Calculated properties

r²SCAN+rVV10 gives the reaction SiH4(g) + H* → SiH3* + H2(g) (exchange with a surface group; the two bonds swap partners) at a surface Ge atom next to Si on H-covered Si(001)-2×1 (2.36 nm² cell) a product-state bond length of the newly formed Si–Ge bond of 2.37 angstrom.